{"compound": "InAsO4", "space_group": "Pnma, no. 62", "method": "r2SCAN+rVV10", "me* [mₑ]": 0.34}
{"compound": "LiDyO2", "space_group": "Pnma, no. 62", "method": "r2SCAN+rVV10", "me* [mₑ]": 0.97}
{"compound": "Ga(OH)2F", "space_group": "C2, no. 5", "method": "r2SCAN", "me* [mₑ]": 0.42}
{"compound": "Ga4Sb2O9", "space_group": "Pbam", "system": "carriers: electrons", "method": "HSE06 with spin-orbit coupling where it matters, over all directions", "me* [mₑ]": 0.68}
{"compound": "MgSnO3", "space_group": "R3c", "method": "HSE06 with spin-orbit coupling where it matters, over all directions", "me* [mₑ]": 0.33}
{"compound": "GaPO4", "space_group": "Pna21", "method": "HSE06 with spin-orbit coupling where it matters, over all directions", "me* [mₑ]": 0.58}
{"compound": "YAuO2", "space_group": "P63/mmc", "method": "HSE06 with spin-orbit coupling where it matters, over all directions", "me* [mₑ]": 0.43}
{"compound": "LiMg2(OH)2F3", "space_group": "P3m1, no. 156", "method": "r2SCAN+rVV10, without spin-orbit coupling, over all directions", "me* [mₑ]": 0.93}